crystal; case; functional; remark; mean phonon-defect scattering rate from the force-constant change alone (2 THz) [ns⁻¹]; mean phonon-defect scattering rate from the force-constant change alone (3 THz) [ns⁻¹]; mean phonon-defect scattering rate from the force-constant change alone (4 THz) [ns⁻¹]; mean phonon-defect scattering rate from the force-constant change alone (6 THz) [ns⁻¹]; mean phonon-defect scattering rate from the force-constant change alone (8 THz) [ns⁻¹]; mean phonon-defect scattering rate from the force-constant change alone (12 THz) [ns⁻¹]
zinc-blende silicon carbide; Y_{Si} center, neutral, 1 unpaired electron, 1e20 defects/cm³; r²SCAN + T-matrix and Boltzmann transport; "this method missed its lab check; leaves out scattering by the defect's spin or reorientation"; 0.76; 5.5; 39; 220; 130; 56